DFT results

Task: estimate the DFT-r2SCAN result for La$_2$CrVS$_6$ (space group P2$_1$/c).
Answer: elastic constant (C11) 108 GPa, elastic constant (C12) 73.0 GPa, elastic constant (C13) 57.6 GPa, elastic constant (C22) 133 GPa, elastic constant (C23) 63.6 GPa and elastic constant (C33) 157 GPa